Calculated properties

| crystal | system | method | remark | result |
|---|---|---|---|---|
| ZrO2(-111) (monoclinic), hydroxylated, 4.5 bridging OH·nm⁻² | ordered monolayer of the aminosilane C14H16F17NSi (O-H* + R-SiMe2(NMe2) → O-SiMe2R* + HNMe2, R = 1H,1H,2H,2H-perfluorodecyl), Γ = 2.25 molecules nm⁻², 1/cell | r2SCAN+rVV10 on rev-vdW-DF2 geometries | not checked against measurements | grafting energy per molecule from the vapour onto the ungrafted surface (favourable when negative) -1.69 eV |
| pristine TiN(100) | ordered monolayer of the amine C10H6F17N (R-NH2 → RNH2*, R = 1H,1H,2H,2H-perfluorodecyl), Γ = 2.8 molecules nm⁻², 1/cell | r2SCAN+rVV10 on rev-vdW-DF2 geometries | not checked against measurements | grafting energy per molecule from the vapour onto the ungrafted surface (favourable when negative) -1.77 eV; bare-substrate work function 2.79 eV |
| bare Co(0001) | ordered monolayer of the thiol C11H25NS (R-SH → RS* + ½ H2, R = 11-aminoundecyl), 5.44 molecules per nm², 2 per cell | r2SCAN+rVV10 on rev-vdW-DF2 geometries | not checked against measurements | grafting energy per molecule from the vapour onto the ungrafted surface (favourable when negative) -2.71 eV; bare-substrate work function 5.12 eV |
| clean Ni(111) | ordered monolayer of the phosphonic acid C7H9O3P (R-PO(OH)2 → RPO3H* + ½ H2, R = benzyl), Γ = 4.81 molecules nm⁻², 2/cell | r2SCAN+rVV10 on rev-vdW-DF2 geometries | not checked against measurements | grafting energy per molecule from the vapour onto the ungrafted surface (favourable when negative) -2.17 eV; bare-substrate work function 5.02 eV |
| bare WC(0001), ending in W | ordered monolayer of the phosphonic acid C18H39O3P (R-PO(OH)2 → RPO3H* + ½ H2, R = octadecyl), 3.42 molecules per nm², 1 per cell | optB88-vdW on rev-vdW-DF2 geometries | not checked against measurements | grafting energy per molecule from the vapour onto the ungrafted surface (favourable when negative) -4.73 eV |
| clean Ta(110) | ordered monolayer of the sulfonic acid C6H6O3S (R-SO3H → RSO3* + ½ H2, R = phenyl), Γ = 3.72 molecules nm⁻², 2/cell | rev-vdW-DF2 | not checked against measurements; a ring has leant over, and binds through its carbons | grafting energy per molecule from the vapour onto the ungrafted surface (favourable when negative) -3.60 eV; monolayer formation energy per unit area from the uncoated surface and the gas (negative if favourable) -13.4 eV/nm² |
| pristine (10-10) surface of wurtzite ZnO | ordered monolayer of the phosphonic acid C12H24F3O3P (R-PO(OH)2 → RPO3H* + H*, R = 12,12,12-trifluorododecyl, H* on a surface anion), Γ = 2.98 molecules nm⁻², 1/cell | BEEF-vdW on rev-vdW-DF2 geometries | not checked against measurements | grafting energy per molecule from the vapour onto the ungrafted surface (favourable when negative) -3.78 eV |
| clean Ru(0001) | ordered monolayer of the phosphonic acid C7H9O3P (R-PO(OH)2 → RPO3H* + ½ H2, R = benzyl), Γ = 3.97 molecules nm⁻², 2/cell | optB88-vdW on rev-vdW-DF2 geometries | not checked against measurements | grafting energy per molecule from the vapour onto the ungrafted surface (favourable when negative) -2.70 eV |
| clean Nb(110) | ordered monolayer of the phosphonic acid C8H19O3P (R-PO(OH)2 → RPO3H* + ½ H2, R = octyl), Γ = 3.72 molecules nm⁻², 2/cell | r2SCAN+rVV10 on rev-vdW-DF2 geometries | not checked against measurements | grafting energy per molecule from the vapour onto the ungrafted surface (favourable when negative) -3.95 eV; bare-substrate work function 4.68 eV |
| bare ZrN(100) | ordered monolayer of the amine C4H11N (R-NH2 → RNH2*, R = butyl), 3.82 molecules per nm², 2 per cell | r2SCAN+rVV10 on rev-vdW-DF2 geometries | not checked against measurements | grafting energy per molecule from the vapour onto the ungrafted surface (favourable when negative) -1.31 eV; bare-substrate work function 2.29 eV |
| pristine RuO2(110) | ordered monolayer of the phosphonic acid C12H27O3P (R-PO(OH)2 → RPO3H* + H*, R = dodecyl, H* on a surface anion), Γ = 2.55 molecules nm⁻², 1/cell | rev-vdW-DF2 | not checked against measurements; r2SCAN+rVV10's magnetism here may be an artefact; without spin, though the layer may be magnetic | grafting energy per molecule from the vapour onto the ungrafted surface (favourable when negative) -4.35 eV; monolayer formation energy per unit area from the uncoated surface and the gas (negative if favourable) -11.1 eV/nm² |
| pristine GaN(10-10) | ordered monolayer of the phosphonic acid C6H7O3P (R-PO(OH)2 → RPO3H* + H*, R = phenyl, H* on a surface anion), Γ = 3.04 molecules nm⁻², 1/cell | optB88-vdW on rev-vdW-DF2 geometries | not checked against measurements; protons moved, so the layer isn't quite the equation's product | grafting energy per molecule from the vapour onto the ungrafted surface (favourable when negative) -5.66 eV |
| clean Pt(111) | ordered monolayer of the thiol C7H8S (R-SH → RS* + ½ H2, R = benzyl), Γ = 3.75 molecules nm⁻², 1/cell | rev-vdW-DF2 | not checked against measurements | grafting energy per molecule from the vapour onto the ungrafted surface (favourable when negative) -1.96 eV; monolayer formation energy per unit area from the uncoated surface and the gas (negative if favourable) -7.4 eV/nm²; bare-substrate work function 5.98 eV |
| bare tetragonal SrTiO3(001), TiO2-ended | ordered monolayer of the phosphonic acid C10H6F17O3P (R-PO(OH)2 → RPO3H* + H*, R = 1H,1H,2H,2H-perfluorodecyl, H* on a surface anion), Γ = 1.65 molecules nm⁻², 1/cell | rev-vdW-DF2 | not checked against measurements | grafting energy per molecule from the vapour onto the ungrafted surface (favourable when negative) -3.73 eV; monolayer formation energy per unit area from the uncoated surface and the gas (negative if favourable) -6.2 eV/nm² |
| bare Ag(111) | ordered monolayer of the carboxylic acid C12H24O3 (R-COOH → RCOO* + ½ H2, R = 11-hydroxyundecyl), 4.63 molecules per nm², 1 per cell | rev-vdW-DF2 | not checked against measurements | grafting energy per molecule from the vapour onto the ungrafted surface (favourable when negative) -1.15 eV; monolayer formation energy per unit area from the uncoated surface and the gas (negative if favourable) -5.3 eV/nm²; bare-substrate work function 4.77 eV |
| HfO2(001) (monoclinic), hydroxylated, 7.6 bridging OH·nm⁻² | ordered monolayer of the silanetriol C12H28O3Si (O-H* + R-Si(OH)3 → O-Si(OH)2R* + H2O, R = dodecyl), Γ = 3.79 molecules nm⁻², 1/cell | rev-vdW-DF2 | not checked against measurements; the silanes aren't cross-linked | grafting energy per molecule from the vapour onto the ungrafted surface (favourable when negative) -2.05 eV; monolayer formation energy per unit area from the uncoated surface and the gas (negative if favourable) -7.8 eV/nm² |
| bare θ-TaN(0001), ending in Ta | ordered monolayer of the amine C10H6F17N (R-NH2 → RNH2*, R = 1H,1H,2H,2H-perfluorodecyl), 3.84 molecules per nm², 2 per cell | rev-vdW-DF2 | not checked against measurements; the uncoated surface has a lower, rebuilt form | grafting energy per molecule from the vapour onto the ungrafted surface (favourable when negative) -1.88 eV; monolayer formation energy per unit area from the uncoated surface and the gas (negative if favourable) -7.2 eV/nm² |
| uncovered (110) surface of TiO2 with the rutile structure | ordered monolayer of the phosphonic acid C18H39O3P (R-PO(OH)2 → RPO3H* + H*, R = octadecyl, H* on a surface anion), Γ = 3.49 molecules nm⁻², 2/cell | rev-vdW-DF2 | not checked against measurements; sensitive to the slab's thickness; protons moved, so the layer isn't quite the equation's product | grafting energy per molecule from the vapour onto the ungrafted surface (favourable when negative) -3.83 eV; monolayer formation energy per unit area from the uncoated surface and the gas (negative if favourable) -13.3 eV/nm² |
| bare Ir(111) | ordered monolayer of the alcohol C12H26O (R-OH → RO* + ½ H2, R = dodecyl), 4.49 molecules per nm², 2 per cell | optB88-vdW on rev-vdW-DF2 geometries | not checked against measurements; a thicker slab probably binds a little more strongly | grafting energy per molecule from the vapour onto the ungrafted surface (favourable when negative) -1.39 eV |
| bare (001) facet of the β polymorph of Mo2N | ordered monolayer of the thiol C4H10S (R-SH → RS* + ½ H2, R = butyl), Γ = 3.69 molecules nm⁻², 2/cell | BEEF-vdW on rev-vdW-DF2 geometries | not checked against measurements; r2SCAN+rVV10's magnetism here may be an artefact; the uncoated surface has a lower, rebuilt form | grafting energy per molecule from the vapour onto the ungrafted surface (favourable when negative) -1.93 eV |
| clean Cu(100) | ordered monolayer of the phosphonic acid C11H23O3P (R-PO(OH)2 → RPO3H* + ½ H2, R = undec-10-enyl), Γ = 3.94 molecules nm⁻², 1/cell | optB88-vdW on rev-vdW-DF2 geometries | not checked against measurements | grafting energy per molecule from the vapour onto the ungrafted surface (favourable when negative) -2.94 eV |
| bare rutile SnO2(110) | ordered monolayer of the thiol C11H24OS (R-SH → RS* + H*, R = 11-hydroxyundecyl, H* on a surface anion), 4.66 molecules per nm², 2 per cell | r2SCAN+rVV10 on rev-vdW-DF2 geometries | not checked against measurements; sensitive to the slab's thickness | grafting energy per molecule from the vapour onto the ungrafted surface (favourable when negative) -2.34 eV |
| clean Rh(111) | ordered monolayer of the amine C6H7N (R-NH2 → RNH2*, R = phenyl), Γ = 3.22 molecules nm⁻², 1/cell | BEEF-vdW on rev-vdW-DF2 geometries | not checked against measurements | grafting energy per molecule from the vapour onto the ungrafted surface (favourable when negative) -0.84 eV; bare-substrate work function 5.37 eV |
| H-terminated diamond(111), with one H on each top C atom | ordered monolayer of the alkene C20H40 (C-H* + R-CH=CH2 → C-CH2CH2R*, R = octadecyl), Γ = 4.56 molecules nm⁻², 1/cell | BEEF-vdW on rev-vdW-DF2 geometries | not checked against measurements | grafting energy per molecule from the vapour onto the ungrafted surface (favourable when negative) -0.99 eV |